{"formula": "cubic AlB3N4", "sg": "P-43m, No. 215", "xc": "HSE06", "calculated energy band gap [eV]": 5.0}
{"formula": "rhombohedral Sc3AlO6", "sg": "R-3, No. 148", "xc": "an optimally tuned hybrid", "calculated energy band gap [eV]": 7.2}
{"formula": "orthorhombic Mg7Ga3Sb3S7", "sg": "Pmm2, No. 25", "xc": "r2SCAN", "calculated energy band gap [eV]": 0.8}
{"formula": "rhombohedral LiGaTi2O6", "sg": "R3, No. 146", "xc": "r²SCANh", "calculated energy band gap [eV]": 4.6}
{"formula": "trigonal Mg8AlO", "sg": "P-3m1, No. 164", "xc": "r2SCAN", "calculated energy band gap [eV]": 0.0}
{"formula": "tetragonal CdSbP", "sg": "P41, No. 76", "xc": "HSE06", "calculated energy band gap [eV]": 0.8}
{"formula": "CeHf7O16", "sg": "P1", "xc": "HSE06", "calculated energy band gap [eV]": 3.7}
{"formula": "trigonal Nb3TeIBr3Cl3", "sg": "P-3m1, No. 164", "xc": "DD-r²SCANH with spin-orbit coupling", "calculated energy band gap [eV]": 1.9}
{"formula": "triclinic TlBiNiMnO6", "sg": "P-1, No. 2", "xc": "r²SCAN+U", "calculated energy band gap [eV]": 1.3}
{"formula": "rhombohedral TlAgBi2SnSe3S2", "sg": "R3m, No. 160", "xc": "HSE06", "calculated energy band gap [eV]": 0.4}
{"formula": "rhombohedral InGeSe", "sg": "R-3m, No. 166", "xc": "r²SCAN+rVV10", "calculated energy band gap [eV]": 0.4}
{"formula": "GeSb4Te6I2", "sg": "C2221", "xc": "r2SCAN", "calculated energy band gap [eV]": 0.3}
{"formula": "orthorhombic CdZrSnS4", "sg": "Imma, No. 74", "xc": "HSE06", "calculated energy band gap [eV]": 0.0}
{"formula": "orthorhombic ordered OsGa2.5Al0.5", "sg": "Cmm2, No. 35", "xc": "HSE06", "calculated energy band gap [eV]": 1.1}
{"formula": "InGe2SbTe6", "sg": "R3", "xc": "HSE06", "calculated energy band gap [eV]": 1.0}
{"formula": "orthorhombic NbV4B6", "sg": "Cmmm, No. 65", "xc": "r2SCAN", "calculated energy band gap [eV]": 0.0}